1. Zn3MgSe4 (P-43m, cubic), Ir_Zn, ordered alloy: HSE06 emission linewidth at room temperature for electron capture by the +1 charge state 0.36 eV
2. SnZn2O4 (P4122, tetragonal), Pd_Zn, 4a site, CN = 6 (O), d_avg = 2.13 Å: DD-RSH-CAM PL FWHM (300 K, hole capture, initial charge +1) 0.74 eV
3. rhombohedral YOF (R-3m, rhombohedral), Pd_Y: DD-RSH-CAM PL FWHM (300 K, hole capture, initial charge -2) 0.86 eV
4. AlInP2 (P-4m2, tetragonal), Ag_Al: HSE06 emission linewidth at room temperature for electron capture by the -1 charge state 0.21 eV
5. Al3GaP4 (P-43m, cubic), Ni_Al, ordered alloy: HSE06 (remark: this method missed its lab check on levels) emission linewidth at room temperature for electron capture by the 0 charge state 0.27 eV
6. ZnMgSe2 (P-4m2, tetragonal), O_i, ordered alloy: HSE06 (remark: a lower state may be missing; this method missed its lab check on levels) emission linewidth at room temperature for electron capture by the +1 charge state 0.46 eV
7. Al8SbAs7 (F-43m), Ni on Al's site, an ordered alloy, on the 16e site with 3 As + 1 Sb neighbours at a mean 2.49 Å: HSE06 (remark: this method missed its lab check on levels) emission linewidth at room temperature for electron capture by the 0 charge state 0.22 eV
8. zircon-type ZrSiO4, Mo_Si: DD-RSH-CAM PL FWHM (300 K, hole capture, initial charge 0) 0.80 eV
9. bixbyite In2O3 (Ia-3, cubic), Cu_i: DD-RSH-CAM (remark: a lower state may be missing; this method missed its lab check on levels) emission linewidth at room temperature for electron capture by the +3 charge state 0.68 eV
10. hafnon (HfSiO4), W_Hf: HSE06 PL FWHM (300 K, hole capture, initial charge 0) 0.80 eV
11. wurtzite BeO (P63mc), W on Be's site: HSE06 emission linewidth at room temperature for electron capture by the +2 charge state 0.82 eV
12. zinc-blende GaP (F-43m, cubic), Ir_Ga: DD-RSH-CAM PL FWHM (300 K, hole capture, initial charge -1) 0.25 eV
13. rutile GeO2, Ru_Ge: DD-RSH-CAM emission linewidth at room temperature for electron capture by the +1 charge state 0.64 eV
14. InAl3P4 (P-43m), Fe on In's site, an ordered alloy: DD-RSH-CAM (remark: this method missed its lab check on levels) emission linewidth at room temperature for electron capture by the 0 charge state 0.25 eV
15. HfZrO4 (P21), interstitial K, an ordered alloy: HSE06 (remark: a lower state may be missing; the carriers may be the host's own; this method missed its lab check on levels) PL FWHM (300 K, hole capture, initial charge 0) 0.70 eV